Computed values

When an O atom (bonded to 2 Ga and 1 Zn; 2.62 Å from the defect) at interstitial H (charge -1; as a hydroxyl; nearest metals Ga at 2.4 Å, Zn at 2.7 Å, Ga at 2.8 Å, Ga at 3.0 Å and Ga at 3.0 Å) in amorphous ternary oxide containing gallium and zinc in a mole ratio of 2 to 1 is calculated with r2SCAN (remark: not checked against measurements; a learned potential made the glass; metals trap two of the electrons; without the cell's charged background, about 0.2 eV higher per unit of positive charge; with the core hole its sign may differ), the initial-state O 1s core-level binding energy shift relative to the O average in the defect-free film is -0.14 eV and the initial-state O 1s core-level binding energy shift relative to the same atom in the defect-free structure is -0.26 eV.
We ran LAK on r2SCAN geometries on an H atom (neighbours Ga at 1.61 Å (which has 3 O), Zn at 1.87 Å (3 O); nearest O at 2.77 and 2.78 Å) at an O vacancy holding two H (charge 0; as two H on metals; the missing O was bonded to 1 Ga and 2 Zn; nearest metals Ga at 1.9 Å, Zn at 1.9 Å, Zn at 2.1 Å, Zn at 3.1 Å and Ga at 3.3 Å) in amorphous In-Ga-Zn oxide (In:Ga:Zn = 1:1:2) (remark: such values missed their lab check, which had only other elements; a learned potential made the glass) and found that its ²H quadrupole coupling C_Q (eQV_zz/h) is 0.078 MHz and its asymmetry ηQ of the quadrupole coupling tensor is 0.14.
We ran r2SCAN on BZO (space group Pm-3m) (cubic perovskite structure, in tension along [100], other stresses relaxed) (remark: past the first instability in r2SCAN) and found that its tensile stress (true) at 5% extension is 11.0 GPa, its tensile stress (true) at 7.5% extension is 14.7 GPa, its tensile stress (true) at 10% extension is 17.3 GPa, its tensile stress (true) at 12.5% extension is 19.3 GPa, its tensile stress (true) at 15% extension is 20.6 GPa and its tensile stress (true) at 17.5% extension is 21.4 GPa.
When the ligand transfer F* + Hhfac → hfac* + HF, which hands hfac to a top Hf atom (originally bonded to 5 F and 1 O) on amorphous HfO2 with 6.7 F per nm² (1.19 nm² cell) is calculated with ωB97M-V//r2SCAN+rVV10 (remark: r2SCAN+rVV10 missed its lab check on barriers; a higher saddle may lie on the way; a lower path may exist; a more strongly bound state lies off this path; one patch of a glass that a learned potential made; the barrier may be largely the molecule's release from another site; the surface is metastable, as it has a lower form), the effective barrier including desorption, defined as the largest rise from any state to a later state is 1.12 eV.
When the band of the scissor of NH2 bonded to two Ru (2 modes per cell) at the reacting site after the step N2H4 → NH2* + NH2* (N2H4 dissociates at its N-N bond) on clean Ru(0001) surface (1.0 nm² cell) is calculated with r2SCAN+rVV10 (remark: not checked against measurements; the product may have lower forms), the IR intensity per cell with the field normal to the surface is 55 km/mol.
When the SiHCl3* → SiCl3* + H* step on RhSi(011) with Si termination, MnP prototype, axes b < a < c, and 10.1 F per nm² preadsorbed (1.58 nm² cell) is calculated with harmonic transition-state theory on optB88-vdW//rev-vdW-DF2 (remark: the same calculation in rev-vdW-DF2 missed its lab check on clean surfaces' barriers; the surface itself rearranges; the layer rearranges into a lower form than its reference; the layer has a lower arrangement that the search missed; counts from the reactant's rearranged layer; the top may be too high, as its layer is in a higher form than the reactant's; may include a further rebuilding of the surface; may be too fast, as any rise to the separated fragments isn't counted), the log10 of the forward rate constant in s⁻¹ at 200 °C is 3.8, the log10 of the forward rate constant in s⁻¹ at 300 °C is 5.2 and the log10 of the forward rate constant in s⁻¹ at 400 °C is 6.2.
We ran rev-vdW-DF2 on the reaction AlCpI2* → AlCpI* + I* on Al/Cu-terminated η2-CuAl(001) (axes b < c < a) (remark: this method missed its lab check; the barrier may be too low, as DFT didn't follow the whole path) and found that its TS energy vs. gas-phase reactant is -2.29 eV.
We ran r2SCAN on Cl hopping between interstitial positions in trinickel silicide (space group Pm-3m) (at the highest saddle for diffusion in three dimensions, Cl next to 4 Ni and 1 Si, host Ni displaced off the lattice sites) and found that its vibrational quantum of Cl for the lower of two modes orthogonal to the reaction coordinate (rigid host) is 32 meV and its higher vibrational energy ħω of Cl perpendicular to the migration path (host atoms fixed) is 63 meV.
When the band of the C-H stretch of CH bonded to two C and Mo (the higher in wavenumber of 2 such; 2 modes per cell) at the reacting site after the step aniline → NHPh* + H* (aniline dissociates at a bond to H) on bare Mo(110) (1.1 nm² cell) is calculated with PBEsol (remark: the product may have lower forms), the mean internuclear distance r of the bonds taking part in the stretch is 1.095 angstrom.
When the reaction Si-O + HBr → Si-Br + H-O of one molecule with one Si-O bond in H-free amorphous silicon oxycarbide with 9 at.% C (Si42C10O64 model) (at one 1.66 Å bond picked as typical, with the attacked Si bonded to 3 O and 1 C, and the leaving O to 2 Si at an angle of 129° to the bond) is calculated with transition-state theory on r2SCAN+rVV10 (remark: not checked against measurements; the glass is a bond-switching model; may be several orders of magnitude too high; rough, as the saddle's unstable mode wasn't resolved; the attacked bond doesn't fully break; no tunnelling or back reaction), the log10 rate coefficient (s⁻¹, molecule already at the bond, 25 °C) is -24.9 and the log10 of the number of reactions per bond per second at 25 °C when equilibrated with the gas at 1 bar is -25.9.
We ran r2SCAN+rVV10 on the etch step *Ir + *OH + HBr(g) → *Ir-Br + H2O(g) (HBr turning OH into H2O; once the site has reacted with 1 HBr) on IrO2 (110) surface, no adsorbates (1.20 nm² cell) and found that its zero-point contribution to the reaction energy with reactants and products both at infinite separation is 0.01 eV.
We ran rev-vdW-DF2 on the reaction Co(Cp)* → Co(cyclo[CCHCHCHCH])* + H* on Co/Si-terminated CoSi2(110) (remark: this method missed its lab check) and found that its forward barrier Ea,fwd, referenced to the adsorbed reactant is 1.02 eV.
When diffusion of Pd along the fcc Rh Σ5 (310)[001] symmetric tilt GB is calculated with r2SCAN (remark: this method missed its lab check; may depend on the cell's width), the Q ∥ [001] (incl. any defect formation) is 1.71 eV, the Q ∥ [1-30] (incl. any defect formation) is 1.78 eV, the minimum activation energy over directions, referenced to bulk diffusion is -1.85 eV and the ΔQ + E_seg for the direction of lowest activation energy, with ΔQ = Qgb − Q_bulk is -2.23 eV.
When Ta-site Na (NaTa) in Ta4N5 (space group I4/m) (rich limits set by the pure elements or spontaneous vacancies, ignoring other compounds) is calculated with PBEsol on r2SCAN geometries (remark: not checked against measurements), the defect formation energy of dissolved Na, Ta-rich chemical potentials, bulk Na reference is 2.40 eV and the defect formation energy of dissolved Na, N-rich chemical potentials, bulk Na reference is -0.44 eV.
When Zn-site Ga (GaZn) in MgZnSe2 (space group P-4m2) (an ordered alloy, in the growth that favours it most, with chemical potentials relative to the elements of 0 eV for Ga and -0.31 eV for Zn) is calculated with r2SCAN+rVV10 with HSE06 band edges (remark: not checked against measurements), the formation energy in the +1 charge state with the Fermi level at the valence band maximum is -1.48 eV, the formation energy in the -1 charge state with the Fermi level at the valence band maximum is 3.89 eV and the formation energy for EF in the middle of the band gap is -0.01 eV.
When V_O defect in amorphous In-Sn oxide, In/Sn = 1/1 (mean over sites, Fermi level at the conduction band minimum, against ½O2) is calculated with DD-PBE0 (remark: a learned potential made the glass; not checked against measurements), the defect formation energy, q = +2 is 2.79 eV.